| formula | symmetry | system | lab value | theory | remark | result |
|---|---|---|---|---|---|---|
| VIn2AlO6 | #146 | neutral vanadium antisite on the indium site (site 2 of 2), 40-atom supercell | - | HSE06 | - | avg. 1NN radial relaxation around the defect (+ outward, − inward) -0.095 Å; largest host-atom relaxation distance 0.125 Å |
| CaNiCN | - | thin film exposing the (100) face, ~9 Å thick, indexed on the ordered crystal's axes, outermost Ca replaced by Pb | - | PBEsol | - | workfunction 3.8 eV |
| ordered Al0.625In0.375Sb0.5As0.5 | #8 | - | - | HSE06 | - | crystal density 4.577 g/cm^3; average nearest-neighbor distance ⟨d_NN⟩ 2.550 Å; a-axis length 14.88 Å; b-axis length 8.630 Å; lattice parameter c 8.711 Å; conventional-cell β 124.8 ° |
| 1T-platinum diselenide | #164 | point defect Mg_Pt, x_Mg = 16.7% | - | r²SCAN+D3(BJ) | - | a-axis length 3.756 Å; lattice parameter c 5.069 Å; average distance from the dopant site to its 6 nearest neighbors 2.649 Å; volumetric strain based on volume per atom -1.659 % |
| WCr2BiO8 | Cmmm | neutral Cr vacancy, 24-atom cell, from the pure elements | - | HSE06 | doubtful: it includes the strain energy of another functional's geometry | E_f 8.7 eV |
| chalcopyrite zinc silicon phosphide | #122 | - | band gap 2.07 eV (chalcopyrite) | evGW@r²SCAN | - | computed energy band gap 2.1 eV |
| TiTaAlC | #187 | point defect Mn_Ti, 1 out of 8 | - | HSE06 | - | substitution energy E_sub 2.3 eV |
| MnRh2In | #225 | point defect Pb_In, 1 out of 8 | - | PBEsol+DMFT | not the ground state | maximum dynamically screened moment of a d shell in the paramagnetic state 4.032 μB; largest instantaneous d-shell moment m_inst 4.128 μB |